We ran DFT-r2SCAN on K4AcPu3O12 in I4/mmm and found that its ΔH_f is -2.7 eV/atom.

We ran DFT-r2SCAN on PbRuF6 in P-1 and found that its mean atomic volume is 16 Å3/atom.

We ran DFT-r2SCAN on MgAg3Zn8 in P3m1 and found that its per-atom electron population of the occupied Ag(4d) states is 9.9, its band center ε_4d − E_F of occupied Ag states is -5.21 eV, its per-atom electron population of the occupied Zn(3d) states is 10 and its band center ε_3d − E_F of occupied Zn states is -8.09 eV.

When ABW-type CsCoPO4 in P2_1/c is calculated with r2SCAN+U shifted to the HSE06 gap, the direct absorption onset at α = 1 μm⁻¹ is 5.04 eV, the calculated absorption onset relative to the band gap is 0.07 eV, the direct absorption onset at α = 10 μm⁻¹ is 6.36 eV, the α at 589 nm (direct transitions only) is 0.00 per μm and the η_max of an ideal 0.5 μm thick solar cell (direct transitions only) is 0.0 %.

When Ca2ScNi3As4 in P-4m2 is calculated with DFT-r2SCAN, the interband imaginary permittivity ε″ at 0.5 eV is 48, the interband imaginary permittivity ε″ at 0.75 eV is 19, the interband imaginary permittivity ε″ at 1 eV is 11, the interband imaginary permittivity ε″ at 1.25 eV is 10, the interband imaginary permittivity ε″ at 1.5 eV is 9.6 and the interband imaginary permittivity ε″ at 2 eV is 11.

We ran DFT-r2SCAN on Ta2Se3 in C2/m and found that its elastic stiffness C11 is 85.6 GPa, its elastic stiffness C12 is 48.0 GPa, its elastic stiffness C13 is 40.1 GPa, its elastic stiffness C22 is 170 GPa, its elastic stiffness C23 is 62.7 GPa and its elastic stiffness C33 is 139 GPa.

We ran DFT-r2SCAN on ScZr3 in Pmm2 and found that its bulk modulus is 85 GPa.

When PtCu5 in Cm is calculated with DFT-r2SCAN, the σ_abs/V for a small spherical nanoparticle in water at λ = 400–700 nm is 19 μm²/μm³ and the σ_abs/V for a small spherical nanoparticle in water at λ = 700–1350 nm is 4.4 μm²/μm³.

When VCr in Fd-3m is calculated with DFT-r2SCAN, the shortest V–Cr distance is 2.52 angstrom.

We ran r2SCAN+rVV10 on Th7Te12 in P-6 and found that its thorium 6d density of states at the Fermi energy per eV per thorium atom is 0.37, its thorium 5f density of states at the Fermi energy per eV per thorium atom is 0.24, its tellurium 5s density of states at the Fermi energy per eV per tellurium atom is 0.007 and its tellurium 5p density of states at the Fermi energy per eV per tellurium atom is 0.033.

When BaAg3S3 in P6_3/m is calculated with r2SCAN+rVV10, the CIELAB lightness L* is 39, the CIELAB red-green coordinate a* is -3, the b* value is -12 and the CIELAB chroma C* is 12.

When C10H12IN3O6S in P2_1/m is calculated with r2SCAN+rVV10, the electron m* (∥ b) is 17 m_e and the electron effective mass along a direction 2° from [001] is 46 m_e.

We ran DFT-r2SCAN on NaMg3(HPO4)2(PO4) in C2/c and found that its mean atoms-in-molecules (AIM) basin volume for Na is 8.3 Å^3, its mean atoms-in-molecules (AIM) basin volume for Mg is 4.7 Å^3, its mean atoms-in-molecules (AIM) basin volume for H is 1.2 Å^3, its mean atoms-in-molecules (AIM) basin volume for P is 2.7 Å^3 and its mean atoms-in-molecules (AIM) basin volume for O is 14.8 Å^3.

When CuTaO3 in C2/m is calculated with DFT-r2SCAN, the bulk-to-shear modulus ratio is 1.96, the longitudinal wave velocity is 3.84 km s⁻¹, the transverse sound velocity is 2.12 km s⁻¹, the Debye sound velocity v_D is 2.36 km s⁻¹, the Debye temperature is 293 K and the κ_min is 0.78 W m-1 K-1.

We ran DFT-r2SCAN on RhCu5 in Cmmm and found that its average net Bader charge per Rh atom is -0.39 e and its average net Bader charge per Cu atom is 0.08 e.

When Rb2Bi2Ga2O7 in P-3m1 is calculated with r2SCAN shifted to the HSE06 gap, the ordinary refractive index at 589 nm is 1.87 and the RI at 589 nm (along c) is 1.83.

When C8H6N2S3 in P2_1/c is calculated with r2SCAN+rVV10, the ΔH_f is 0.0 eV/atom.

When HgZr2Br4 in C2/m is calculated with r2SCAN+rVV10, the mean atoms-in-molecules (AIM) basin volume for Hg is 42.3 Å^3, the mean atoms-in-molecules (AIM) basin volume for Zr is 16.0 Å^3 and the mean atoms-in-molecules (AIM) basin volume for Br is 30.9 Å^3.

When Ta4FeNi in I422 is calculated with DFT-r2SCAN, the interband imaginary permittivity ε″ at 0.5 eV is 105, the interband imaginary permittivity ε″ at 0.75 eV is 68, the interband imaginary permittivity ε″ at 1 eV is 46, the interband imaginary permittivity ε″ at 1.25 eV is 44, the interband imaginary permittivity ε″ at 1.5 eV is 34 and the interband imaginary permittivity ε″ at 2 eV is 29.

When Sc4P3S in Cmmm is calculated with DFT-r2SCAN, the mean atoms-in-molecules (AIM) basin volume for Sc is 10.5 Å^3, the mean atoms-in-molecules (AIM) basin volume for P is 26.9 Å^3 and the mean atoms-in-molecules (AIM) basin volume for S is 25.3 Å^3.

We ran DFT-r2SCAN on Ti4W in P2_1/m and found that its per-atom electron population of the occupied Ti(3d) states is 2.9, its band center ε_3d − E_F of occupied Ti states is -1.24 eV, its per-atom electron population of the occupied W(5d) states is 5.2 and its band center ε_5d − E_F of occupied W states is -1.94 eV.

We ran DFT-HSE06 on BaCuF6 in P-1 and found that its largest magnitude of the magnetisation integrated over one Cu-centred atomic sphere is 0.55 μB and its largest magnitude of the magnetisation integrated over one F-centred atomic sphere is 0.20 μB.

When Sr8AgBi5 in I-4 is calculated with r2SCAN+rVV10, the per-atom electron population of the occupied Ag(4d) states is 10, the Ag 4d-band center vs. VBM (occupied states) is -4.47 eV, the per-atom electron population of the occupied Bi(6s) states is 1.8, the Bi 6s-band center vs. VBM (occupied states) is -9.72 eV, the per-atom electron population of the occupied Bi(6p) states is 4.9 and the Bi 6p-band center vs. VBM (occupied states) is -1.13 eV.

When C10H10BrF6N2P in P21/c is calculated with r2SCAN+rVV10, the shortest C–H distance is 1.08 angstrom, the shortest C–N distance is 1.34 angstrom, the shortest P–F distance is 1.62 angstrom and the shortest N–Br distance is 2.10 angstrom.